Calculated properties

## GaNiFe$_2$ (P4/mmm), neutral Ga on the Fe site, 32-atom cell, from the pure elements
GAM results
remark: doubtful: it includes the strain energy of another functional's geometry
formation energy: -0.2 eV